{"formula": "LiN", "sg": "Pmmm, No. 47", "xc": "DFT-PBEsol", "Allen–Dynes logarithmic average frequency [meV]": 32.4, "electron–phonon coupling constant times mean square phonon energy [meV²]": 640}
{"formula": "Hf2SnGeTe6", "sg": "Cm", "xc": "r2SCAN+rVV10", "calculated bandgap [eV]": 0.21}
{"formula": "Pt2Mg2Li", "sg": "Immm, No. 71", "xc": "DFT-PBEsol", "electrical resistivity of a square nanowire 8 nm wide at 300 K [uOhm cm]": 15.3}
{"formula": "sodalite (Al3Na4Si3O12Cl)", "xc": "r2SCAN+rVV10", "lowest zone-center optical phonon frequency [cm⁻¹]": 78, "maximum phonon frequency ω_max at Γ (with NAC) [cm⁻¹]": 1080}
{"formula": "HgSrO2", "sg": "R-3m, No. 166", "xc": "hybrid DFT (HSE06)", "calculated bandgap [eV]": 3.97}
{"formula": "PbZn19Sn2S19", "sg": "P3m1", "xc": "DFT (r2SCAN)", "volume [Å3/atom]": 20.6}
{"formula": "BiTl2F5", "sg": "Amm2, No. 38", "case": "gap: HSE06, wavelength: 589, thickness: 500", "xc": "r2SCAN+rVV10 with independent particles and HSE06's gap", "independent-particle electronic dielectric constant": 3.67}
{"formula": "AgSbS2", "sg": "C2/c", "xc": "hybrid DFT (HSE06)", "calculated bandgap [eV]": 0.87, "expt.": "AgSbS2 (phase not stated): band gap = 1.72 eV"}
{"formula": "SrAs", "sg": "P63/mmc, No. 194", "xc": "hybrid DFT (HSE06)", "calculated bandgap [eV]": 0.60}
{"formula": "RbB2F7", "sg": "P-1, No. 2", "xc": "hybrid DFT (HSE06)", "calculated minimum direct energy gap [eV]": 10.59}
{"formula": "TcMoP2", "sg": "P-6m2, No. 187", "xc": "DFT (r2SCAN)", "phonon-limited resistivity at 300 K along the most conductive direction (r2SCAN) [uOhm cm]": 17.11, "ρ_max/ρ_min over crystal directions in r2SCAN": 3.84, "electrical resistivity due to phonon scattering at 77 K, calculated with Ziman's formula and the r2SCAN functional [uOhm cm]": 2.98, "temperature coefficient of the phonon-limited resistivity at 300 K in r2SCAN [% per K]": 0.38, "electron transport lifetime τtr at 300 K (Drude model, r2SCAN) [fs]": 10.7, "ħω_p (r²SCAN) [eV]": 4.50}
{"formula": "KBaHg2Sn2", "sg": "P-3m1", "xc": "DFT (r2SCAN)", "theoretical density [g/cm^3]": 6.57, "energy relative to the most stable decomposition products [meV atom⁻¹]": 62, "cohesive energy Ec [eV atom⁻¹]": 2.17, "Fermi-level density of states [per eV per atom]": 0.53}